Calculated properties

| Formula | Case | Theory | Remark | Result |
|---|---|---|---|---|
| OH-covered amorphous SiO2 (4.1 nm⁻²) | etch step (*O)2SiF2 + HF(g) → (*O)SiF3 + *OH (HF breaking the Si-O back bond, with a neighbouring group of the surface as the proton's relay), at a site where one Si atom starts bonded to F at 1.58, F at 1.58, O at 1.59, O at 1.61 Å, 1.45 nm² cell | ωB97M-V//r2SCAN+rVV10 | r2SCAN+rVV10 missed its lab check on barriers; one patch of a glass that a learned potential made; one site of one small amorphous model; the surface is metastable, as it has a lower form | reverse barrier 2.36 eV |
| O vacancy near the interface of orthorhombic HfO2(100) on amorphous SiO2 | 5.8 Å into the orthorhombic HfO2 from interface 1, total charge 0, reaction: among the atoms of the O vacancy + H2, a step that breaks Hf-H and forms Hf-H and Hf-H | HISS | one path at one site in one model; a more direct path may be much lower; a doubtful saddle; no saddle lies above both ends; not checked against measurements | reverse barrier 0.92 eV |
| Cl-passivated Si(001)-(2×1) with rebonded SB step edges | reaction PH3(g) + Cl* → PH2* + HCl(g) (exchange with a surface group; the two bonds swap partners) at a surface Si atom that is rebonded to a step, 4.73 nm² cell | ωB97M-V//r2SCAN+rVV10 with a CCSD(T) cluster correction | not checked against measurements; a higher saddle may lie on the way; the saddle covers only a later part of the step; the saddle covers only part of the step | reverse barrier height with respect to the products in their adsorbed state 0.30 eV |
| hydroxylated m-HfO2(-111) surface with 2.3 nm⁻² terminal and 2.3 nm⁻² bridging OH | reaction O-H* + O-SiH3* → (O)2SiH2* + H2 (later ligand exchange; following O-H* + SiH3(NiPr2) → O-SiH3* + HNiPr2; the grafted Si is bonded to two O of the surface), 1.31 nm² cell | HSE06-D3(BJ)//r2SCAN+rVV10 | r2SCAN+rVV10 missed its lab check on barriers; a higher saddle may lie on the way; the saddle covers only a later part of the step; the saddle covers only part of the step | back-reaction barrier from the surface-bound products 0.16 eV |
| β-Si3N4(0001) with 6.0 F and 6.0 NH per nm² | etch step (*N)2(*NH)SiF + HCl(g) → (*N)(*NH)SiClF + *NH (HCl breaking the Si-N back bond (to *N)), 1.50 nm² cell | rev-vdW-DF2//r2SCAN+rVV10 | r2SCAN+rVV10 missed its lab check on barriers; a higher saddle may lie on the way; the saddle covers only a later part of the step; the saddle covers only part of the step | reverse barrier 0.02 eV |
| In dangling-bond defect (two In–P back bonds, one In–O) in the interfacial region of HfO2 on In-terminated InP(001) | 0.9 Å into the InP from interface 2, the lower cation-terminated (001) face of InP against HfO2, total charge 0, reaction: In-H → bare In + H in a nearby bond | r²SCAN | one path at one site in one model; the bonds that change differ from those named; the products have a lower arrangement; not checked against measurements | reverse barrier 0.79 eV; energy change of the reaction (products minus reactants) 0.96 eV |
| an O vacancy near the interface of amorphous La2O3 on amorphous HfO2 | 1.3 Å into the amorphous HfO2 from interface 1, total charge +1, reaction: H in the O vacancy → the vacancy + H on a nearby anion | HISS | one path at one site in one model; the products have a lower arrangement; not checked against measurements | reverse barrier 0.73 eV; energy change of the reaction (products minus reactants) 2.04 eV |
| (110)-oriented rutile TiO2 whose chlorinated surface holds 2.6 terminal and 2.6 bridging Cl ligands per square nanometre | etch step *TiCl2 + *O + HF(g) + H2O(g) → *TiCl2-F + *O-H + H2O(g), where F is shared with Ti (HF splitting its H-F bond over TiCl2 and O, with H2O as the proton's relay), at a site where one Ti atom starts bonded to O at 1.83, O at 1.84, O at 1.96, O at 2.01, Cl at 2.47, Cl at 2.50 Å, 1.15 nm² cell | RPBE//r2SCAN+rVV10 | not checked against measurements; a barrierless path may exist; a higher saddle may lie on the way; includes the strain of a crowded layer; other bonds change too; sensitive to the slab's thickness; the barrier may be largely the molecule's release from another site; the product isn't quite the equation's; the saddle covers only a later part of the step; the saddle covers only part of the step | energy barrier of the back reaction from the adsorbed products 0.26 eV |
| a Ge dangling bond (backed by three Ge) near the interface of Al2O3 on Ge(001) | 0.7 Å into the Ge from interface 1, the upper (001) face of Ge against Al2O3, total charge 0, reaction: Ge-H + H2O → Ge-OH + H2 | HSE | one path at one site in one model; an end point may not be fully relaxed; the climb out of an intermediate well exceeds this barrier; more than one step, with one saddle converged; not checked against measurements | reverse barrier 0.96 eV |
| an As dangling bond (backed by two Ga and one In) near the interface of Al2O3 on In0.5Ga0.5As(110) | 1.0 Å into the In0.5Ga0.5As from interface 1, the upper (110) face of In0.5Ga0.5As against Al2O3, total charge 0, reaction: As• + H2O → As-OH + H | RPBE | one path at one site in one model; the released atom ends up bonded, not free; an end point may not be fully relaxed; the climb out of an intermediate well exceeds this barrier; more than one step, with one saddle converged; not checked against measurements | reverse barrier 0.12 eV |
| near-interface Si dangling bond with two Si and one Ge back-bonds at SiO2 on Si-strained Si0.75Ge0.25(110) | 0.8 Å into the Si0.75Ge0.25 from interface 2, total charge +1, reaction: Si-H → bare Si + H in a nearby bond | r²SCAN | one path at one site in one model; the products have a lower arrangement; the same calculation in HSE06 missed its lab check | reverse barrier 0.58 eV |
| hydroxylated m-ZrO2(-111) (4.5 bridging OH nm⁻²) | reaction (O)2Zr(NMe2)2* + H2O → (O)2Zr(NMe2)(OH)* + HNMe2 (co-reactant's ligand exchange; following O-H* + Zr(NMe2)4 → O-Zr(NMe2)3* + HNMe2 and then O-H* + O-Zr(NMe2)3* → (O)2Zr(NMe2)2* + HNMe2; the grafted Zr is bonded to four O of the surface), 1.33 nm² cell | rev-vdW-DF2//r2SCAN+rVV10 | r2SCAN+rVV10 missed its lab check on barriers; a higher saddle may lie on the way; the saddle covers only a later part of the step; the saddle covers only part of the step | barrier for the back reaction out of an intermediate 0.24 eV |
| bare Ge(100), with buckled dimers (p(2×2)) | reaction SiH3* → SiH2* + H* (further dissociation; following SiH3(NiPr2) → SiH3* + NiPr2*; the grafted Si is bonded to one Ge of the surface), 1.28 nm² cell | RPBE//r2SCAN+rVV10 | not checked against measurements; a lower path may exist; a spin crossing wasn't calculated; a state may be no true minimum; a structure isn't fully relaxed; its electronic state is in doubt | reverse barrier 0.76 eV |
| clean AlN(10-10) | reaction N2H4(g) → NH2* + NH2* (dissociative adsorption; NH2 goes to the Al atom and NH2 to the N atom) at two bonded surface atoms (bare Al and bare N), 1.23 nm² cell | HSE06-D3(BJ)//r2SCAN+rVV10 | r2SCAN+rVV10 missed its lab check on barriers; a lower path may exist; a spin crossing wasn't calculated; one fragment hasn't reached its own site; other bonds change too | reverse barrier 1.78 eV |
| an O vacancy near the interface of orthorhombic HfO2(100) on amorphous Al2O3 | 0.0 Å into the amorphous Al2O3 from interface 1, total charge +1, reaction: H in the O vacancy → the vacancy + H on a nearby anion | HISS | one path at one site in one model; the products have a lower arrangement; not checked against measurements | reverse barrier 0.15 eV; energy change of the reaction (products minus reactants) 2.85 eV |
| O vacancy near the interface of orthorhombic Hf0.5Zr0.5O2(100) on amorphous SiO2 | 1.8 Å into the orthorhombic Hf0.5Zr0.5O2 from interface 1, total charge +2, reaction: H in the O vacancy + H on a nearby anion → the vacancy + H2 | HISS | one path at one site in one model; the vacancy has moved by the end; may include a change elsewhere in the stack; not checked against measurements | reverse barrier 3.50 eV |
| GaN(10-10) surface passivated with one fluorine atom on every top-layer gallium and one hydrogen atom on every top-layer nitrogen | etch step *GaF + *NH + HF(g) + H2O(g) → *GaF-F + *NH-H + H2O(g) (HF splitting its H-F bond over GaF and NH, with H2O as the proton's relay), 0.99 nm² cell | HSE06-D3(BJ)//r2SCAN+rVV10 | not checked against measurements; a higher saddle may lie on the way; the saddle covers only a later part of the step; the saddle covers only part of the step | energy barrier for the back reaction from the adsorbed product complex 0.45 eV |
| 4H-SiC(0001) with bilayer-height steps and H termination away from the reaction site | reaction AlCl3(g) → AlCl2* + Cl* (dissociative adsorption) at two neighbouring atoms of a step's edge (bare C and bare C), 2.62 nm² cell | ωB97M-V//r2SCAN+rVV10 | r2SCAN+rVV10 missed its lab check on barriers; a higher saddle may lie on the way; a spin crossing wasn't calculated; the saddle covers only a later part of the step; the saddle covers only part of the step | reverse barrier 0.07 eV |
| LaF3(0001) facet | ligand transfer F* + MoO2Cl2 → Cl* + MoO2FCl, which hands Cl to a top La atom (originally bonded to 9 F), 1.33 nm² cell | ωB97M-V//r2SCAN+rVV10 | r2SCAN+rVV10 missed its lab check on barriers; a higher saddle may lie on the way; a lower path may exist; other bonds change too | energy barrier of the back reaction from the adsorbed products 0.21 eV |
| Rh(111) clean surface | reaction Cu(acac)2 → Cu(acac)* + acac* (dissociative adsorption), 0.99 nm² cell | RPBE//r2SCAN+rVV10 | r2SCAN+rVV10 missed its lab check on barriers; a higher saddle may lie on the way; crowded by its periodic images; its electronic state is in doubt; r2SCAN+rVV10's magnetism here may be an artefact; the saddle covers only a later part of the step; the saddle covers only part of the step | reverse barrier 0.62 eV |
| undercoordinated O with one Hf neighbor near the interface of amorphous HfO2 on monolayer WSe2 | 1.2 Å into the amorphous HfO2 from interface 1, total charge 0, reaction: O-H → bare O + H on a nearby anion | HSE06+D3(BJ) | one path at one site in one model; the atom ends bonded to another, not bare; not checked against measurements | reverse barrier 0.47 eV; energy change of the reaction (products minus reactants) 1.24 eV |
| a regular C-C bond near the interface of SiO2 on the polar faces of 4H-SiC (model 4) | 1.1 Å into the 4H-SiC from interface 1, the Si face, (0001), of 4H-SiC against SiO2, total charge 0, reaction: C-C + H2S → C-SH + H-C | RPBE | one path at one site in one model; an end point may not be fully relaxed; more than one step, with one saddle converged; the path dips below its end; not checked against measurements | reverse barrier 1.38 eV |
| Ge dangling bond backed by two Si and one Ge near the interface of SiO2 on relaxed Si0.5Ge0.5(001) | 0.5 Å into the Si0.5Ge0.5 from interface 2, total charge 0, reaction: Ge-H + NH3 → Ge-NH2 + H2 | RPBE | one path at one site in one model; an end point may not be fully relaxed; not checked against measurements | reverse barrier 0.22 eV |
| bare Ta(110) | reaction SiH3(NiPr2) → SiH3* + NiPr2* (dissociative adsorption), 1.23 nm² cell | rev-vdW-DF2//r2SCAN+rVV10 | r2SCAN+rVV10 missed its lab check on barriers; a barrierless path may exist; a lower path may exist; other bonds change too | reverse barrier 1.44 eV |